First-principles data

Within WC, ordered FeSi₀.₇₅Ge₁.₂₅ (#5) (remark: doubtful: it includes the strain energy of another functional's geometry) is found to have a ΔE_mix vs. P42/mnm FeGe₂ and P42/mnm FeSi₂ of 14.41 meV per atom.